Simulation summary

Compound	Symmetry	Functional	Electron effective mass [m_e]
SrGa2Te2Se2	Cccm	r²SCAN+rVV10	0.33
SnSbF5	Pbcm	r²SCAN+rVV10	1.40
trigonal CoKSbF6	P3, #143	r²SCAN+U	16.00
cubic BiAgFr2I6	Fm-3m, #225	r²SCAN+rVV10	0.22
tetragonal LaTe2O5Br	I4/mmm, #139	r²SCAN+rVV10	0.62
triclinic NpFeRbN3	P-1, #2	r2SCAN	3.50
monoclinic Nd5O10Te2Cl3	C2/m, #12	r2SCAN	1.20
Fr2NaAsF6	Fm-3m	r2SCAN	2.00
tetragonal Bi3CaO4Br3	I4mm, #107	r²SCAN+rVV10	0.34
triclinic C17H14N2O4	P-1, #2	r²SCAN+rVV10	11.00
monoclinic FeZn2SbO6	P21/m, #11	r²SCAN+U	0.34
Li4InF7	F-43m	r2SCAN	0.74
tetragonal K3NbO8	I-42m, #121	r2SCAN	3.30
monoclinic C5H5NCl2	P21/m, #11	r²SCAN+rVV10	5.50
hexagonal MoI3	P63/mcm, #193	r²SCAN+U+rVV10	1.40
orthorhombic ordered Mg0.5Hg0.5S	Pmc21, #26	r2SCAN	0.21
beta-PbO	Pbcm	r²SCAN+rVV10	0.35
monoclinic AsSeS	P21, #4	r²SCAN+rVV10	0.88
SrBi2Ta2O9	Aea2	r2SCAN	0.51
monoclinic BiAg2F6	C2/m, #12	r2SCAN	9.40
trigonal SnGd2I2	P-3m1, #164	r²SCAN+rVV10	0.31
Rb2CuAsCl6	Fm-3m	r²SCAN+rVV10	0.36
Na4FeO4	P-1	r2SCAN	9.30
CuTi2O2(PO4)2	P21/c	r2SCAN	4.00